A (100)-oriented surface of Hg$_{4}$BeSe$_{5}$ (space group I$\bar{4}$) was studied in DFT (r2SCAN), where its surface energy per unit area equals 0.20 J/m2.

The (113) surface of ScHfGe4 (space group Amm2) was studied in DFT (r2SCAN), where its surface energy per unit area equals 1.25 J/m2.

Within r2SCAN+rVV10, a (102)-oriented surface of KAlSb$_{4}$ (space group Pnma) (remark: perhaps lowered by a distortion) is found to have a surface energy per unit area of 0.58 J/m2.

A (001)-oriented surface of SrPd$_{2}$Sn$_{2}$ (space group P2$_{1}$/m) was studied in DFT (r2SCAN), where its surface energy per unit area equals 1.00 J/m2.

A (001)-oriented surface of AgCuZnSiTe$_{4}$ (space group I$\bar{4}$) was studied in r2SCAN+rVV10 (remark: may be polar), where its surface energy per unit area equals 0.97 J/m2.

Within r2SCAN+rVV10, a (10$\bar{1}$0)-oriented surface of Hg$_{3}$AsF$_{6}$ (space group P$\bar{3}$1m) is found to have a surface energy per unit area of 0.40 J/m2.

Within DFT (r2SCAN), a (103)-oriented surface of SrZnCl$_{4}$ (space group I4$_{1}$/a) is found to have a surface energy per unit area of 0.27 J/m2.

Within r2SCAN+rVV10, a (100)-oriented surface of In$_{5}$Bi$_{3}$ (space group I4/mcm) is found to have a surface energy per unit area of 0.48 J/m2.

Within DFT (r2SCAN), a (110)-oriented surface of Co$_{7}$Pt (space group Fm$\bar{3}$m) is found to have a surface energy per unit area of 2.39 J/m2.

Within DFT (r2SCAN), a (110)-oriented surface of TaFeAs (space group Pnma) is found to have a surface energy per unit area of 1.51 J/m2.

Within DFT (r2SCAN), a (103)-oriented surface of HoWC$_{2}$ (space group Pnma) is found to have a surface energy per unit area of 2.07 J/m2.

A (103)-oriented surface of stannite Cu$_{2}$CdSiTe$_{4}$ was studied in r2SCAN+rVV10, where its surface energy per unit area equals 0.54 J/m2.